Simulation summary

| Crystal | Symmetry | System | Method | Grain-interior phonon thermal conductivity parallel to a at 100 nm grain size [W m-1 K-1] | κ_L along b in a single 100 nm grain [W m-1 K-1] | Intragranular κ_lat along the c axis (grain size 100 nm) [W m-1 K-1] |
|---|---|---|---|---|---|---|
| Ba2CrN3 | P-1 | at 600 K | r²SCAN | 1.1 | 1.3 | 1.4 |
| orthorhombic barium magnesium manganese sulfide BaMgMnS3 | Cmcm | at 300 K | r²SCAN | 1.7 | 1.0 | 1.1 |